Computed values

La3InB in Pm-3m was studied in r2SCAN, where its average Bader volume of La equals 27.3 Å³, its average Bader volume of In equals 51.2 Å³ and its average Bader volume of B equals 19.8 Å³.